{"formula": "Sb2Te3", "case": "recoiling Te atom, tetradymite structure, bonded to 6 Sb, 140-atom cell at 0 K, at r2SCAN+rVV10's lattice, kicked along [0.61 -1 0.39 -0.08], 37° from pointing at a bonded neighbour, on a line that passes 1.6 Å from the Te atom 4.0 Å ahead, one trajectory after a recoil of 20.6 eV", "xc": "r2SCAN molecular dynamics", "PE at 884.64 fs, referenced to the perfect lattice [eV]": 10.42, "PE at 1319.64 fs, referenced to the perfect lattice [eV]": 8.19}
{"formula": "HfO2", "case": "recoiling Hf atom, monoclinic baddeleyite structure, axes a < b < c, β = 99°, bonded to 7 O, 192-atom cell at 0 K, kicked along [-0.66 0.46 -1], 10° from pointing at a bonded neighbour, on a line that passes 0.4 Å from the O atom 2.2 Å ahead, one trajectory after a recoil of 61.6 eV", "xc": "PBEsol on r2SCAN geometries", "remark": "not checked against measurements", "excess potential energy ΔE_pot over the pristine lattice at the trajectory's highest-energy snapshot [eV]": 42.21}
{"formula": "Si2N2O", "case": "struck Si lattice atom, sinoite structure, axes c < b < a, bonded to 3 N and 1 O, 200-atom cell at 0 K, recoil about 3° off [010] and 31° from pointing at a bonded neighbour, passing 0.9 Å from the N atom 1.5 Å ahead, single trajectory at 51.4 eV", "xc": "RPBE on r2SCAN geometries", "remark": "not checked against measurements", "excess potential energy ΔE_pot over the pristine lattice at the trajectory's highest-energy snapshot [eV]": 36.46}